Calculated properties

Al8CoFeMn2 (I4/mmm) by PBEsol -> mixing energy relative to MnFeAl4 and MnCoAl4 in the P4/mmm structure 6.026 meV atom⁻¹, ν_VRH 0.274, vL (polycrystal) 7.273 km/s, S-wave velocity of the polycrystalline material 4.057 km/s, elastic-constant Debye temperature TD 575.5 K